Crystal & Space group & System & Theory & Remark & ¹⁷O HFC principal value Aii (lowest in magnitude) [MHz] & Oxygen-17 hyperfine interaction tensor eigenvalue with the middle absolute value [MHz] & Oxygen-17 hyperfine interaction tensor eigenvalue farthest from zero [MHz] & Core-polarization contribution to the ¹⁷O isotropic hyperfine coupling constant [MHz] \\
\hline
tetragonal SrTiO3 & I4/mcm & Ru on Ti's site, charge +2, spin 1, about C1 symmetry, nucleus: O with 1 Ru at 1.87 Å, 1 Ti at 2.12 Å and 3 Sr at 2.71 to 2.81 Å, 1.87 Å from the atom with the most spin & HSE06 & some of the distortion may be the host's own & 4.50 & 8.50 & -22.6 & 5.50 \\
alpha-Al2O3 & R-3c & C on O's site next to interstitial Cu, charge +1, spin 1, about C1 symmetry, nucleus: O with 4 Al at 1.85 to 2.15 Å and 1 Cu at 1.98 Å, 2.88 Å from the atom with the most spin & HSE06 & - & -12.5 & -12.6 & -32.1 & 4.92 \\